* reaction of VO(OH)2–OVO(OH)2 (model compound for V2O5) with HF and the H3O⁺ ion that cleaves the V–O linkage in water, reactants plus 3 explicit H2O, preformed etchant complex conc. 1 M, incoming group attaches to the metal first: r2SCAN-D4/SMD//B3LYP-D4 (remark: this method missed its lab check; the change with temperature is unreliable; the metal has fewer neighbors than in many solids, so may react far more easily than its film; the metal may hold too few waters; ωB97M-V's barriers on metals are below measured ones; forms with a further bridge, which can be much lower, were left out) log10 of the Eyring rate per bond in s⁻¹ (80 °C, 1 mol/L of preassociated etchant) 4.2
* aqueous-phase Si–N bond cleavage of Si(SiH3)2(NH2)–NHSiH3 (Si-rich nitride cluster) by HF, 3 additional explicit water molecules, 1 M etchant, associative mechanism: r2SCAN-D4/SMD//B3LYP-D4 (remark: this method missed its lab check; the change with temperature is unreliable; probably overstates the barrier, as another protonated group would leave first; a lower path may exist; ωB97M-V's Si-N barriers are far below those from measured etch rates) log10 of the Eyring rate per bond in s⁻¹ (80 °C, 1 mol/L of etchant) 3.7
* the aqueous cleavage of the Sc-N bond of ScF2(H2O)-NHSc(OH)2(H2O) (a cluster model of ScN) by H3PO4, 3 further explicit waters, etchant at 1 mol/L, a path on which the metal first binds the new group: ωB97M-V/C-PCM//B3LYP-D4 (remark: this method missed its lab check; the change with temperature is unreliable; the metal has fewer neighbors than in many solids, so may react far more easily than its film; the metal may hold too few waters; ωB97M-V's barriers on metals are below measured ones; forms with a further bridge, which can be much lower, were left out) log10 of the Eyring rate per bond in s⁻¹ (80 °C, 1 mol/L of etchant) 2.8, log10 of the Eyring rate per bond in s⁻¹ (160 °C, 1 mol/L of etchant) 4.5
* Si–Ge bond cleavage in SiH2(GeH3)-GeH3 (a cluster model of SiGe) by HF in aqueous solution, 4 additional explicit water molecules, 1 M etchant, associative mechanism: LC-ωPBE-D3(BJ)/SMD//B3LYP-D4 (remark: this method missed its lab check; the change with temperature is unreliable; a structure keeps a stray imaginary mode; ωB97M-V's barriers for Ge and SiGe are far above those from measured etch rates) log10 of the Eyring rate per bond in s⁻¹ (80 °C, 1 mol/L of etchant) -5.5
* Al–N bond cleavage in AlCl2(H2O)-NHAl(OH)2(H2O) (a cluster model of AlN) by HCl in aqueous solution, reactants plus 3 explicit H2O, preformed etchant complex conc. 1 M, incoming group attaches to the metal first: ωB97M-V/C-PCM//B3LYP-D4 (remark: this method missed its lab check; the change with temperature is unreliable; a structure keeps a stray imaginary mode; the metal has fewer neighbors than in many solids, so may react far more easily than its film; the metal may hold too few waters; ωB97M-V's barriers on metals are below measured ones; forms with a further bridge, which can be much lower, were left out) log10 of the Eyring rate per bond in s⁻¹ (80 °C, 1 mol/L of preassociated etchant) 1.8
* oxidative attack of aqueous H2O2, together with HF, on the Ge–Si bond of the SiGe model cluster GeH3-SiH3, stepwise oxidation mechanism, with 3 additional explicit waters, etchant as a preformed complex at 1 M: ωB97M-V/C-PCM//B3LYP-D4 (remark: this method missed its lab check; the change with temperature is unreliable; ωB97M-V's barriers for Ge and SiGe are far above those from measured etch rates) log10 of the Eyring rate per bond in s⁻¹ (80 °C, 1 mol/L of preassociated etchant) -9.0
* Si–O scission in Si(OH)F2-OH by HF2⁻(aq), 3 additional explicit water molecules, 1 M etchant, associative mechanism: PBE0-D3(BJ)/SMD//B3LYP-D4 (remark: this method missed its lab check; the change with temperature is unreliable) log10 of the Eyring rate per bond in s⁻¹ (80 °C, 1 mol/L of etchant) 7.8
* splitting of the silicon–bromine bond of Si(SiH3)3–Br (a cluster mimicking silicon etched with a halogen) by OH⁻ in water, +1 explicit H2O, [etchant] = 1 M, direct attack, no adduct formed: ωB97M-V/C-PCM//B3LYP-D4 (remark: this method missed its lab check; the change with temperature is unreliable; rough, as its top isn't a saddle; with so few waters the barrier may be far off) log10 of the Eyring rate per bond in s⁻¹ (80 °C, 1 mol/L of etchant) 7.2
* Si-N cleavage reaction in silicon nitride wet etching by aqueous H2F3⁻ (model cluster Si(NH2)F2-NHSiH3), 3 additional explicit water molecules, 1 M etchant, associative mechanism: LC-ωPBE-D3(BJ)/SMD//B3LYP-D4 (remark: this method missed its lab check; the change with temperature is unreliable; another path, with a much lower barrier, may be taken instead; ωB97M-V's Si-N barriers are far below those from measured etch rates) log10 of the Eyring rate per bond in s⁻¹ (80 °C, 1 mol/L of etchant) 5.2
* Si–O bond hydrolysis of Si(OH)F2-OH in water, 3 additional explicit water molecules, pure water, associative mechanism: PBE0-D3(BJ)/SMD//B3LYP-D4 (remark: this method missed its lab check; the change with temperature is unreliable) log10 of the Eyring rate per bond in s⁻¹ (80 °C, in pure water) 7.2, log10 of the Eyring rate per bond in s⁻¹ (160 °C, in pure water) 6.8
* acidic In–N hydrolysis (cluster: In(OH)F(H2O)-NHIn(OH)2(H2O), model for: InN, etchant: aq. H3O⁺), microsolvated by 3 additional H2O, c(etchant) = 1 mol/L, bond hydrolysis: ωB97M-V/SMD//B3LYP-D4 (remark: this method missed its lab check; the change with temperature is unreliable; the metal has fewer neighbors than in many solids, so may react far more easily than its film; the metal may hold too few waters; ωB97M-V's barriers on metals are below measured ones; forms with a further bridge, which can be much lower, were left out) log10 of the Eyring rate per bond in s⁻¹ (80 °C, 1 mol/L of etchant) 0.9, log10 of the Eyring rate per bond in s⁻¹ (160 °C, 1 mol/L of etchant) 2.9
* aqueous Ta-O scission with F⁻ as the etching species (TaO(OH)2-OTaO(OH)2 cluster for Ta2O5), pathway with the entering group first bound to the metal, at 1 M etchant with 6 more explicit waters: r2SCAN-D4/SMD//B3LYP-D4 (remark: this method missed its lab check; the change with temperature is unreliable; the metal has fewer neighbors than in many solids, so may react far more easily than its film; the metal may hold too few waters; ωB97M-V's barriers on metals are below measured ones; forms with a further bridge, which can be much lower, were left out) log10 of the Eyring rate per bond in s⁻¹ (80 °C, 1 mol/L of etchant) 5.3
* In–P bond cleavage in In(OH)2(H2O)-PH2 (a cluster model of InP) by OH⁻ in aqueous solution, microsolvated with 1 extra H2O, 1 mol·L⁻¹ etchant, hydrolysis mechanism: ωB97M-V/C-PCM//B3LYP-D4 (remark: this method missed its lab check; the change with temperature is unreliable; the metal has fewer neighbors than in many solids, so may react far more easily than its film; the metal may hold too few waters; with so few waters the barrier may be far off; ωB97M-V's barriers on metals are below measured ones) log10 of the Eyring rate per bond in s⁻¹ (80 °C, 1 mol/L of etchant) -3.5
* H3PO4-mediated hydrolytic Ge–Ge scission of GeH(GeH3)(OH)-GeH3, a cluster model for germanium, in water, adduct-free direct pathway, 1 M etchant, 3 added explicit waters: LC-ωPBE-D3(BJ)/SMD//B3LYP-D4 (remark: this method missed its lab check; the change with temperature is unreliable; ωB97M-V's barriers for Ge and SiGe are far above those from measured etch rates) log10 of the Eyring rate per bond in s⁻¹ (80 °C, 1 mol/L of etchant) -12.5, log10 of the Eyring rate per bond in s⁻¹ (160 °C, 1 mol/L of etchant) -9.7
* Y-O bond breaking by H2O in the water-solvated Y(OH)F(H2O)-OY(OH)2(H2O) cluster model of Y2O3, neat H₂O, hydrolytic route, 3 added explicit H₂O: r2SCAN-D4/SMD//B3LYP-D4 (remark: this method missed its lab check; the change with temperature is unreliable; the metal has fewer neighbors than in many solids, so may react far more easily than its film; the metal may hold too few waters; ωB97M-V's barriers on metals are below measured ones; forms with a further bridge, which can be much lower, were left out) log10 of the Eyring rate per bond in s⁻¹ (80 °C, in pure water) 8.4, log10 of the Eyring rate per bond in s⁻¹ (160 °C, in pure water) 9.0
* Si–H bond oxidation in Si(OH)3-H by aqueous ClO⁻, reactants plus 3 explicit H2O, etchant conc. 1 M, multistep oxidative route: r2SCAN-D4/SMD//B3LYP-D4 (remark: this method missed its lab check; the change with temperature is unreliable; only the oxidant's O transfer was searched, and its Cl transfer may be much faster) log10 of the Eyring rate per bond in s⁻¹ (80 °C, 1 mol/L of etchant) 6.8